Simulation summary

When the (11-20) surface of BaAgAs (P63/mmc) (11.4 Å film) is calculated with DFT-LDA, the work function is 3.75 eV.

We ran DFT (PBE) on a two-dimensional crystal of Sn2GeTe6 and found that its work function is 5.08 eV.

We ran r2SCAN meta-GGA on the (11-20) surface of In2CN (R-3m) (10.0 Å film) and found that its work function is 4.76 eV.

We ran DFT-LDA on the (100) surface of rutile VO2 (P42/mnm) (11.4 Å film) (remark: doubtful) and found that its work function is 6.03 eV. When VO2 (P21/c) is measured, the work function is 4.81 eV.